Computed values

r²SCAN gives HfZr2Ni4Sb4 (No. 121) an energy above hull of 1 meV/atom, a cohesive energy of 4.94 eV/atom, a density of 8.17 g/cm³ and a formation energy with spin-orbit coupling of -0.708 eV/atom.